Q: What does GGA-PBE give for Na2BaMgPNO8 (No. 143) (under uniaxial strain of +2.4% in the [11-20] direction)?
A: The strain energy per atom is 2.090 meV/atom and the tension-positive uniaxial stress is 2.466 GPa.

Q: What does PET-OMat-S (machine-learned potential) give for ordered Ga0.4Al0.6P0.4As0.6 (No. 8) ((001) plane strained biaxially by +3.6%)?
A: The strain energy per atom is 20.66 meV/atom and the direction-averaged in-plane stress σ_ip (positive for tension) is 3.955 GPa.

Task: estimate the PET-OMat-S (machine-learned potential) result for ordered W0.75Mo0.25O3 (No. 99) ((001) plane strained biaxially by -0.8%).
Answer: strain energy per atom 2.590 meV/atom and direction-averaged in-plane stress σ_ip (positive for tension) -3.618 GPa

Task: estimate the GFN1-xTB (tight binding) result for InGaPAs (R3m) (-0.5% biaxial strain in the (0001) plane).
Answer: strain energy per atom 0.447 meV/atom and direction-averaged in-plane stress σ_ip (positive for tension) -0.578 GPa

Task: estimate the MACE-MPA-0 (machine-learned potential) result for ordered PtNiSi0.5Ge1.5 (No. 6) ((001) plane strained biaxially by -2%).
Answer: strain energy per atom 7.524 meV/atom and direction-averaged in-plane stress σ_ip (positive for tension) -4.072 GPa

Q: What does GFN1-xTB (tight binding) give for zincblende boron monophosphide (No. 216) ((001) plane strained biaxially by +1.6%)?
A: The strain energy per atom is 6.316 meV/atom and the direction-averaged in-plane stress σ_ip (positive for tension) is 5.163 GPa.

Q: What does MACE-MPA-0 (machine-learned potential) give for Nb4AsP3 (C2) (-2% uniaxial strain along [010])?
A: The strain energy per atom is 4.478 meV/atom and the tension-positive uniaxial stress is -4.483 GPa.

Q: What does MACE-MPA-0 (machine-learned potential) give for WMoC (No. 30) (under uniaxial strain of +2% in the [100] direction)?
A: The strain energy per atom is 5.142 meV/atom and the tension-positive uniaxial stress is 6.504 GPa.

Task: estimate the GFN1-xTB (tight binding) result for Co3NiSi4 (No. 146) (biaxially strained by +1.5% in the (0001) plane, cell otherwise fixed).
Answer: strain energy per atom 6.144 meV/atom and direction-averaged in-plane stress σ_ip (positive for tension) 5.109 GPa

Task: estimate the SevenNet-0 (machine-learned potential) result for rock-salt HfC (Fm-3m) (+1% biaxial strain in the (001) plane, other dimensions held).
Answer: strain energy per atom 4.933 meV/atom and direction-averaged in-plane stress σ_ip (positive for tension) 6.108 GPa

Task: estimate the rev-vdW-DF2 result for ordered In0.75Ga0.25Se (No. 156) ((0001) plane strained biaxially by +0.5%).
Answer: strain energy per atom 0.333 meV/atom and direction-averaged in-plane stress σ_ip (positive for tension) 0.392 GPa

Q: What does MACE-MPA-0 (machine-learned potential) give for Mn3Fe3Sn2 (P-6m2) (+3% biaxial strain in the (0001) plane, other dimensions held)?
A: The strain energy per atom is 15.05 meV/atom and the direction-averaged in-plane stress σ_ip (positive for tension) is 5.087 GPa.

Q: What does GGA-PBEsol give for CdZn6Se3Te4 (R3m) (+2% biaxial strain in the (0001) plane)?
A: The strain energy per atom is 6.047 meV/atom and the direction-averaged in-plane stress σ_ip (positive for tension) is 1.899 GPa.

Task: estimate the PET-OMat-S (machine-learned potential) result for berlinite (AlPO4) (P3221) (-3% uniaxial strain along [11-20]).
Answer: strain energy per atom 2.527 meV/atom and tension-positive uniaxial stress -1.942 GPa

Task: estimate the PET-OMAD-S (machine-learned potential) result for karrooite (magnesium dititanate) (No. 63) ((100) plane strained biaxially by +1%).
Answer: strain energy per atom 1.793 meV/atom and direction-averaged in-plane stress σ_ip (positive for tension) 2.470 GPa

Task: estimate the SevenNet-l3i5 (machine-learned potential) result for ordered Mg0.25Cd0.25Zn0.5O (No. 6) ((001) plane strained biaxially by +1.6%).
Answer: strain energy per atom 3.122 meV/atom and direction-averaged in-plane stress σ_ip (positive for tension) 2.335 GPa

Q: What does GGA-PBE give for ordered Mg0.5Zn0.5O (No. 156) ((0001) plane strained biaxially by +1%)?
A: The strain energy per atom is 1.546 meV/atom and the direction-averaged in-plane stress σ_ip (positive for tension) is 1.919 GPa.

Task: estimate the PET-OMat-S (machine-learned potential) result for TaNbCN (Pmm2) (+2.4% biaxial strain in the (010) plane, other dimensions held).
Answer: strain energy per atom 29.93 meV/atom and direction-averaged in-plane stress σ_ip (positive for tension) 16.68 GPa

Q: What does SevenNet-0 (machine-learned potential) give for CdMnTi2O6 (No. 146) (shear strain of +3.6% between the [11-20] and [0001] directions)?
A: The strain energy per atom is 1.597 meV/atom and the τ_shear is 1.219 GPa.

Q: What does PET-OMat-S (machine-learned potential) give for Ti4Ru5Ni (No. 123) ((110) plane strained biaxially by -0.5%)?
A: The strain energy per atom is 0.796 meV/atom and the direction-averaged in-plane stress σ_ip (positive for tension) is -1.837 GPa.

Q: What does PET-MAD-S 1.6 (machine-learned potential) give for Y3Sc2InN6 (P3m1) (-1% biaxial strain in the (0001) plane)?
A: The strain energy per atom is 3.192 meV/atom and the direction-averaged in-plane stress σ_ip (positive for tension) is -3.942 GPa.

Task: estimate the PET-MAD-S 1.6 (machine-learned potential) result for In3Ga3Al2N8 (Cm) (+1.5% biaxial strain in the (100) plane).
Answer: strain energy per atom 6.326 meV/atom and direction-averaged in-plane stress σ_ip (positive for tension) 5.140 GPa

Task: estimate the GGA-PBEsol result for cassiterite (tin(IV) oxide) ((001) plane strained biaxially by +2%).
Answer: strain energy per atom 8.175 meV/atom and direction-averaged in-plane stress σ_ip (positive for tension) 5.464 GPa

Q: What does PET-OMAD-S (machine-learned potential) give for ordered Mg0.5Zn0.5SiO3 (No. 8) ((100) plane strained biaxially by +1%)?
A: The strain energy per atom is 1.842 meV/atom and the direction-averaged in-plane stress σ_ip (positive for tension) is 2.839 GPa.